{"formula": "near-interface H_i at the GaAs(110)/HfO2 interface", "case": "1.9 Å into the GaAs from interface 2, the lower (110) face of GaAs against HfO2, bonded to 1 As + 1 Ga at charge +1, bonded to 1 Ga at charge -1", "xc": "DFT (r2SCAN)", "remark": "one site in one model; a metastable level in HSE06; its depth differs with its charge; the same calculation in HSE06 missed its lab check", "energy of the +1/0 transition level relative to the valence-band edge of GaAs [eV]": 0.73}
{"formula": "an O vacancy near the interface of Al2O3 on As-terminated GaAs(001)", "case": "4.7 Å into the amorphous Al2O3 from interface 1, the upper As-terminated (001) face of GaAs against Al2O3, at a site bonded to 2 Al", "xc": "hybrid DFT (HSE06)", "remark": "one site in one model; one charge is only metastable; a lower structure may be missing; this method missed its lab check", "energy of the +2/+1 transition level relative to the valence-band edge of GaAs [eV]": -0.19, "E_CBM(GaAs) − ε(+2/+1) [eV]": 1.43, "E(+2/+1) − E_V, with E_V of amorphous Al2O3 [eV]": 3.72, "trap depth below the conduction band of amorphous Al2O3, +2/+1 transition [eV]": 1.71, "energy of the +2/0 transition level relative to the valence-band edge of GaAs [eV]": -0.60, "E_CBM(GaAs) − ε(+2/0) [eV]": 1.85}